Computed values

With r²SCAN+rVV10, we obtain for the band of the O-H stretch of OH bonded to Ga and In (one mode per cell) at the reacting site before the step O-H* + TiCl4 → O-TiCl3* + HCl on amorphous InGaZnO4 with 6.9 OH per nm² (1.2 nm² cell) (remark: such values missed their lab check in r2SCAN+rVV10; one small patch, and a learned potential made the glass) a harmonic frequency of 3772 cm^-1, a band position with Morse anharmonic correction of 3586 cm^-1 and an ω_harm (D in place of H) of 2746 cm^-1.
With PBEsol on r²SCAN geometries, we obtain for Pt migration by the vacancy mechanism in IrAl [Pm-3m] (on Ir's site, paired with a vacancy of Ir) (remark: the same calculation in r2SCAN missed its lab check; an upper bound) an activation energy for diffusion with a frozen-in vacancy concentration of 4.55 eV.